Simulation summary

compound  system  method  remark  result
cyclo[CCH(O)CH2CH2CCHCHCH2]* + * → cyclo[CCH(O)CH2CH2CCHCHCH]* + H* over Rh(100)  -  harmonic transition-state theory on optB88-vdW//rev-vdW-DF2  the same calculation in rev-vdW-DF2 missed its lab check on barriers  log10(k_f/s⁻¹) at 200 °C 8.4; log10(k_f/s⁻¹) at 300 °C 9.3; log10(k_f/s⁻¹) at 400 °C 9.9; log10 of the reverse reaction rate per site in s⁻¹ at unit coverages and 300 °C 5.6
bond-breaking step CH3OH* → CH2OH* + hydrogen adatom on ruthenium (0001) with a preadsorbed CH2CHCH2 density of 2.9 nm⁻²  1.02 nm² cell  harmonic transition-state theory on r²SCAN+rVV10//rev-vdW-DF2  the same calculation in rev-vdW-DF2 missed its lab check on clean surfaces' barriers  log10(k_f/s⁻¹) at 200 °C 4.6; log10(k_f/s⁻¹) at 300 °C 5.7; log10(k_f/s⁻¹) at 400 °C 6.4; log10 of the reverse reaction rate per site in s⁻¹ at unit coverages and 300 °C 2.7
reaction Ir(MeCp)(chd)* + O* → Ir(MeCp)* + cyclo[CH(O)CHCH2CH2CHCH]* on Ir(211)  chd: 1,3-cyclohexadiene  harmonic transition-state theory on optB88-vdW//rev-vdW-DF2  the same calculation in rev-vdW-DF2 missed its lab check on barriers; an adsorbate's ring lies on the surface, and has nearly left its metal; a much lower path may exist; only an estimate, as no saddle converged  log₁₀(k_1/s⁻¹), forward step, per site with θ = 1 for each adsorbed reactant, T = 200 °C -16.3; log₁₀(k_1/s⁻¹), forward step, per site with θ = 1 for each adsorbed reactant, T = 300 °C -11.1; log₁₀(k_1/s⁻¹), forward step, per site with θ = 1 for each adsorbed reactant, T = 400 °C -7.5
Al(CH3)2Cl* ⟶ Al(CH3)Cl* + CH3* on Al-terminated θ-CuAl2(001) with an hfac areal density of 2.2 per nm²  1.83 nm² cell, hfac: hexafluoroacetylacetonate  harmonic transition-state theory on r²SCAN+rVV10//rev-vdW-DF2  the same calculation in rev-vdW-DF2 missed its lab check on clean surfaces' barriers; the layer rearranges into a lower form than its reference; the layer has a lower arrangement that the search missed; counts from the reactant's rearranged layer; the top may be too high, as its layer is in a higher form than the reactant's; the search may have missed a lower arrangement of the layer; may be too fast, as any rise to the separated fragments isn't counted  log10(k_f/s⁻¹) at 200 °C 5.1; log10(k_f/s⁻¹) at 300 °C 6.4; log10(k_f/s⁻¹) at 400 °C 7.3
reaction Mo(C6H6)* → Mo(cyclo[CCHCHCHCHCH])* + H* on Mo(321)  -  harmonic transition-state theory on RPBE//rev-vdW-DF2  an adsorbate's ring lies on the surface, and has nearly left its metal; the barrier may be too low, as DFT didn't follow the whole path  log10(k_f/s⁻¹) at 200 °C 5.8; log10(k_f/s⁻¹) at 300 °C 7.2; log10(k_f/s⁻¹) at 400 °C 8.1; log10 of the reverse reaction rate per site in s⁻¹ at unit coverages and 300 °C 2.9
the reaction Si3H8* → SiH3SiH2SiH2* + H* on Si-terminated NbSi2(10-12) precovered with 7.8 CH3O per nm²  1.53 nm² cell  harmonic transition-state theory on r²SCAN+rVV10//rev-vdW-DF2  the same calculation in rev-vdW-DF2 missed its lab check on clean surfaces' barriers; the surface itself rearranges; an adsorbed state may be short-lived; it may split as it lands; the barrier may be too high, as the path starts above the reactants' lowest state; the layer rearranges into a higher form than its reference, and a lower one may exist  log10(k_f/s⁻¹) at 200 °C -8.8; log10(k_f/s⁻¹) at 300 °C -5.4; log10(k_f/s⁻¹) at 400 °C -3.0
dissociation of adsorbed Co(CO)3(NO) into adsorbed Co(CO)2(NO) and CO on Si-terminated CoSi2(111) with 8.1 preadsorbed Cl atoms per nm²  1.12 nm² cell  harmonic transition-state theory on rev-vdW-DF2  this method missed its lab check on clean surfaces' barriers; the surface itself rearranges; may be too fast, as any rise to the separated fragments isn't counted  log10(k_f/s⁻¹) at 200 °C -2.4; log10(k_f/s⁻¹) at 300 °C 0.6; log10(k_f/s⁻¹) at 400 °C 2.6; log10 γ (reaction probability per gas-phase collision with the surface, no blocking by the layer, 300 °C) -14.0
WOF4* → WF4* + O* on W-precovered, Si-terminated tetragonal WSi2(112) (18.5 W/nm²)  1.24 nm² cell  harmonic transition-state theory on rev-vdW-DF2  this method missed its lab check on clean surfaces' barriers; an adsorbed state may be short-lived; it may split as it lands; the barrier may be too high, as the path starts above the reactants' lowest state; the surface itself rearranges; the layer is metastable; may be too fast, as any rise to the separated fragments isn't counted; further bonds break past the saddle  log10(k_f/s⁻¹) at 200 °C 3.4; log10(k_f/s⁻¹) at 300 °C 5.0; log10(k_f/s⁻¹) at 400 °C 6.2
AlHF* → AlH* + F* on Pt(111)  -  harmonic transition-state theory on r²SCAN+rVV10//rev-vdW-DF2  the same calculation in rev-vdW-DF2 missed its lab check on barriers; the saddle has no imaginary mode on a rigid slab  log10(k_f/s⁻¹) at 200 °C -3.7; log10(k_f/s⁻¹) at 300 °C -0.9; log10(k_f/s⁻¹) at 400 °C 1.0; log10 of the reverse reaction rate per site in s⁻¹ at unit coverages and 300 °C 11.2
dissociation of adsorbed Al(N(CH3)2)2(Cp) into Al(N(CH3)2)2 and Cp, both adsorbed, on Al-terminated NiAl(100)  -  harmonic transition-state theory on rev-vdW-DF2  this method missed its lab check on barriers; an adsorbate's ring lies on the surface, and has nearly left its metal  log10(k_f/s⁻¹) at 200 °C 4.4; log10(k_f/s⁻¹) at 300 °C 6.4; log10(k_f/s⁻¹) at 400 °C 7.8
ZrBr2* → ZrBr* + Br* on the Al-terminated D0₂₃ ZrAl3(110) surface  -  harmonic transition-state theory on optB88-vdW//rev-vdW-DF2  the same calculation in rev-vdW-DF2 missed its lab check on barriers; the saddle has no imaginary mode on a rigid slab  log10(k_f/s⁻¹) at 200 °C 5.9; log10(k_f/s⁻¹) at 300 °C 7.0; log10(k_f/s⁻¹) at 400 °C 7.8; log10 of the reverse reaction rate per site in s⁻¹ at unit coverages and 300 °C 8.0
reaction SiH4* → SiH3* + H* on Si-terminated tetragonal MoSi2(112) precovered with 3.6 (Cp) per nm²  1.65 nm² cell  harmonic transition-state theory on rev-vdW-DF2  this method missed its lab check on clean surfaces' barriers; the barrier may be too high, as the path starts above the reactants' lowest state; the layer rearranges into a higher form than its reference, and a lower one may exist; the search may have missed a lower arrangement of the layer  log10(k_f/s⁻¹) at 200 °C 0.3; log10(k_f/s⁻¹) at 300 °C 2.2; log10(k_f/s⁻¹) at 400 °C 3.5; log10 γ (reaction probability per gas-phase collision with the surface, no blocking by the layer, 300 °C) -10.3